Computed values

Task: estimate the PBEsol result for the hexagonal WMo2N3 (11-20) surface (P-6m2) (t_film = 5.7 Å).
Answer: surface energy per unit area 2.2 J m⁻²

Task: estimate the PBE+D3(BJ) result for the monoclinic In4GaP4As (010) surface (Cm) (t_film = 8.2 Å) (remark: doubtful: it includes the strain energy of another functional's geometry).
Answer: surface energy per unit area 0.8 J m⁻²

Q: What does PW91 give for the (110) surface of CrSi2 (I4/mmm) (8.7 Å film) (remark: doubtful: it includes the strain energy of another functional's geometry)?
A: The surface energy per unit area is 2.1 J m⁻².

Q: What does PBEsol give for the trigonal Ta2N (10-10) surface (P-3m1) (t_film = 13.4 Å) (remark: doubtful: it includes the strain energy of another functional's geometry)?
A: The surface energy per unit area is 3.3 J m⁻².

Q: What does PBEsol give for the trigonal SnCd2Se2Te (11-20) surface (P3m1) (t_film = 6.3 Å)?
A: The surface energy per unit area is 0.5 J m⁻².

Task: estimate the CHGNet 0.3.0 (machine-learned potential) result for the zinc-blende AlP (110) surface (F-43m) (t_film = 5.8 Å).
Answer: surface energy per unit area 0.6 J m⁻²

Q: What does MACE-MPA-0 (machine-learned potential) give for the scheelite-type HfGeO4 (001) surface (t_film = 10.4 Å)?
A: The surface energy per unit area is 0.9 J m⁻².

Task: estimate the PBE result for the monoclinic LiNiO2 (100) surface (C2/m) (t_film = 9.6 Å).
Answer: surface energy per unit area 1.0 J m⁻²

Q: What does PBE+D3(BJ) give for the (11-20) surface of wurtzite CdTe (P63mc) (4.7 Å film) (remark: doubtful: it includes the strain energy of another functional's geometry)?
A: The surface energy per unit area is 0.4 J m⁻².

Task: estimate the PBEsol result for the monoclinic HfZrO4 (010) surface (Pc) (t_film = 5.2 Å).
Answer: surface energy per unit area 1.3 J m⁻²

Q: What does PBEsol give for the orthorhombic TaNbAs2 (010) surface (Imm2) (t_film = 5.2 Å)?
A: The surface energy per unit area is 2.6 J m⁻².

Q: What does PET-OMat-S (machine-learned potential) give for the orthorhombic Pd2Ni3 (001) surface (Immm) (t_film = 6.6 Å)?
A: The surface energy per unit area is 1.6 J m⁻².

Task: estimate the SevenNet-l3i5 (machine-learned potential) result for the hexagonal Fe2SeTe (11-20) surface (P-6m2) (t_film = 6.0 Å).
Answer: surface energy per unit area 0.8 J m⁻²

Q: What does LDA give for the (110) surface of ZrSnS4 (Imma) (10.2 Å film)?
A: The surface energy per unit area is 0.5 J m⁻².

Task: estimate the LDA result for the tetragonal Zr2CN (110) surface (P4/mmm) (t_film = 9.2 Å) (remark: doubtful: it includes the strain energy of another functional's geometry).
Answer: surface energy per unit area 1.8 J m⁻²

Q: What does PBE+D4 give for the monoclinic InAl2AsSb2 (010) surface (Cm) (t_film = 6.6 Å) (remark: doubtful: it includes the strain energy of another functional's geometry)?
A: The surface energy per unit area is 0.7 J m⁻².

Task: estimate the PBE result for the tetragonal YInN2 (110) surface (P4/mmm) (t_film = 7.2 Å) (remark: doubtful: it includes the strain energy of another functional's geometry).
Answer: surface energy per unit area 0.8 J m⁻²

Q: What does MACE-MPA-0 (machine-learned potential) give for the δ-FeSe (11-20) surface (t_film = 5.7 Å)?
A: The surface energy per unit area is 0.5 J m⁻².

Task: estimate the PBEsol result for the (101) surface of L10 PdPt (P4/mmm) (11.4 Å film) (remark: doubtful: it includes the strain energy of another functional's geometry).
Answer: surface energy per unit area 1.8 J m⁻²

Task: estimate the AM05 result for the orthorhombic Ag2CuAl2 (001) surface (Immm) (t_film = 6.8 Å).
Answer: surface energy per unit area 1.5 J m⁻²

Task: estimate the PBE result for the rhombohedral Sn2SSe (11-20) surface (R-3m) (t_film = 4.2 Å).
Answer: surface energy per unit area 0.1 J m⁻²

Q: What does LDA give for the Na2SO4-V (010) surface (t_film = 11.9 Å)?
A: The surface energy per unit area is 0.5 J m⁻².

Q: What does PBE give for the hexagonal LiPt (11-20) surface (P-6m2) (t_film = 6.9 Å)?
A: The surface energy per unit area is 1.5 J m⁻².

Task: estimate the optB88-vdW result for the (100) surface of LaZnSbO (P4/nmm) (8.4 Å film) (remark: doubtful: it includes the strain energy of another functional's geometry).
Answer: surface energy per unit area 0.9 J m⁻²